Simulation summary

* YAu4 (space group C2/m): GGA-PBEsol (remark: doubtful: it relaxed to a cell whose proportions differ from the given one's by over 8%) average DOS within approximately ±0.2 eV of the Fermi level 0.267 states/eV per atom
* Ca3Ni2Sn4 (space group C2/m), (010) surface, 4.6 Å film: BEEF-vdW average DOS within approximately ±0.2 eV of the Fermi level 0.717 states/eV per atom
* tetragonal VRh (101) (space group P4/mmm), film 10.8 angstroms in thickness: WC (remark: doubtful: the cells may differ in a second way, such as a distortion that only some of them made, so their differences needn't come from the stated change) average DOS within approximately ±0.2 eV of the Fermi level 0.883 states/eV per atom
* tetragonal TaCo8 (110) (space group I4/mmm), film 10.6 angstroms in thickness: HSE average DOS within approximately ±0.2 eV of the Fermi level 0.353 states/eV per atom, spin polarization ratio near the Fermi energy -5.22 %, maximum local spin moment 1.897 Bohr magnetons
* tetragonal CaScTiPt2 (100) (space group I-4m2), film 10.9 angstroms in thickness: rev-vdW-DF2 average DOS within approximately ±0.2 eV of the Fermi level 1.087 states/eV per atom
* Ti2WMoC4 (space group C2/m), (010) surface, 6.1 Å film: GGA-PBEsol average DOS within approximately ±0.2 eV of the Fermi level 0.481 states/eV per atom
* Pd4NiIn5 (space group P4/mmm), (110) surface, 4.5 Å film: DFT-LDA average DOS within approximately ±0.2 eV of the Fermi level 0.495 states/eV per atom
* MoNi2Zn, (110) film, about 7 Å thick, with Cr for the outermost Mo: DFT-LDA average DOS within approximately ±0.2 eV of the Fermi level 0.807 states/eV per atom, spin polarization ratio near the Fermi energy 16.42 %, maximum local spin moment 2.655 Bohr magnetons
* Y3N2 (space group R-3m), (11-20) surface, 3.5 Å film: GAM average DOS within approximately ±0.2 eV of the Fermi level 0.953 states/eV per atom
* YNb2O6 (space group C2/m), (010) surface, 5.7 Å film: r²SCAN average DOS within approximately ±0.2 eV of the Fermi level 0.262 states/eV per atom
* Pt2AuZn7 (space group P3m1), (11-20) surface, 8.5 Å film: HSE average DOS within approximately ±0.2 eV of the Fermi level 0.284 states/eV per atom
* hexagonal uranium sesquinitride (10-11), film 8.3 angstroms in thickness: r²SCAN average DOS within approximately ±0.2 eV of the Fermi level 0.533 states/eV per atom, spin polarization ratio near the Fermi energy 97.73 %, maximum local spin moment 1.848 Bohr magnetons
* TaIr2Cu (space group I4/mmm), (100) surface, 5.9 Å film: rev-vdW-DF2 average DOS within approximately ±0.2 eV of the Fermi level 0.758 states/eV per atom
* tetragonal LaIrGeN (100) (space group P4/nmm), film 6.0 angstroms in thickness: GGA-PBEsol average DOS within approximately ±0.2 eV of the Fermi level 0.592 states/eV per atom
* rhombohedral Ag2Cu2In (10-11) (space group R-3m), film 5.0 angstroms in thickness: r²SCAN+D3(BJ)-ATM average DOS within approximately ±0.2 eV of the Fermi level 0.345 states/eV per atom
* monoclinic Y2Zr2N3 (001) (space group C2/m), film 11.1 angstroms in thickness: HSE average DOS within approximately ±0.2 eV of the Fermi level 0.447 states/eV per atom
* orthorhombic tantalum diselenide (TaSe2) (space group Cmce), 2D sheet, 2-layer-thick film: HSEsol+SOC average DOS within approximately ±0.2 eV of the Fermi level 0.503 states/eV per atom
* trigonal Zn2Al3 (space group P-3m1): DFT-LDA average DOS within approximately ±0.2 eV of the Fermi level 0.371 states/eV per atom
* HfTiSe2Te2 (space group Cm): DFT-LDA average DOS within approximately ±0.2 eV of the Fermi level 0.295 states/eV per atom
* monoclinic AuSb2S2 (space group P21/m): MS-B86bl average DOS within approximately ±0.2 eV of the Fermi level 0.181 states/eV per atom
* fluorite-type iron disilicide (110), film 5.7 angstroms in thickness: r²SCAN average DOS within approximately ±0.2 eV of the Fermi level 0.657 states/eV per atom
* tetragonal Y4Ga2O (space group I4/mmm): DFT-LDA average DOS within approximately ±0.2 eV of the Fermi level 0.533 states/eV per atom
* tetragonal Sc5ZrIn4 (space group P4/mmm): vdW-DF3-opt1 average DOS within approximately ±0.2 eV of the Fermi level 0.835 states/eV per atom
* rhombohedral Co3Al4 (space group R-3m): WC average DOS within approximately ±0.2 eV of the Fermi level 0.705 states/eV per atom